First-principles data

| Formula | Space group | System | Functional | Remark | Result |
|---|---|---|---|---|---|
| cubic potassium hexachloromolybdate(IV) | No. 225 | (111) face, 16.8 Å thick film | DFT-PBEsol | doubtful | density of states within about 0.2 eV of the Fermi energy 0.588 states/eV per atom; spin polarisation of the electronic states near the Fermi level 100 % |
| tetragonal LaAuAl$_{3}$ (100) | No. 107 | 8.7 Å thick film | vdW-DF-cx | - | density of states within about 0.2 eV of the Fermi energy 0.640 states/eV per atom |
| tetragonal TiRu$_{2}$Al (110) | No. 123 | 4.3 Å thick film | DFT-PBEsol | doubtful | density of states within about 0.2 eV of the Fermi energy 1.270 states/eV per atom |
| VNi2 | - | (001) film, about 8 Å thick | DFT (LDA) | - | density of states within about 0.2 eV of the Fermi energy 1.410 states/eV per atom |
| MoSi2-type Hf$_{2}$Cu (001) | No. 139 | 16.5 Å thick film | DFT-r2SCAN | - | density of states within about 0.2 eV of the Fermi energy 1.255 states/eV per atom |
| rhombohedral PtHg$_{2}$GaPb$_{2}$ (11$\bar{2}$0) | No. 166 | 4.7 Å thick film | DFT-PBE | - | density of states within about 0.2 eV of the Fermi energy 0.549 states/eV per atom |
| fcc titanium (001) | - | 8.2 Å thick film | PW91 | - | density of states within about 0.2 eV of the Fermi energy 1.708 states/eV per atom |
| orthorhombic Ga$_{3}$NAs$_{2}$ | No. 44 | - | DFT-PBEsol | - | density of states within about 0.2 eV of the Fermi energy 0.039 states/eV per atom |
| MnFeP2S6 | C2 | sheet, 2 layers | rev-vdW-DF2 | - | density of states within about 0.2 eV of the Fermi energy 0.759 states/eV per atom; spin polarisation of the electronic states near the Fermi level -1.88 %; highest spin magnetic moment among all atomic sites 3.908 μB |
| rhombohedral CdAl | No. 166 | - | DFT-PBEsol | - | density of states within about 0.2 eV of the Fermi energy 0.354 states/eV per atom |
| hcp Ag | P63/mmc | - | r2SCAN+D3(BJ) | - | density of states within about 0.2 eV of the Fermi energy 0.268 states/eV per atom; average v$_{F}$ 14.23 10⁵ m/s |
| CoCuSi2 | - | (010) film, about 11 Å thick (on the ordered crystal's own axes), with Au for the outermost Cu | DFT-PBE | - | density of states within about 0.2 eV of the Fermi energy 0.529 states/eV per atom |